Computed values

SnBF$_{5}$ (No. 9) by hybrid DFT (HSE06) -> ε$_{∞}$ 2.36, RI 1.54, Δn 0.044, optical reflectivity at photon energies below E$_{g}$ 0.045, electronic polarizability 7.30 Å³ per formula unit